First-principles data

crystal & symmetry & method & bulk modulus [GPa] \\
\hline
HgNiHo & Cmcm & r²SCAN & 86 \\
Ga₂CaH₂ & P3̄m1 & r²SCAN & 54 \\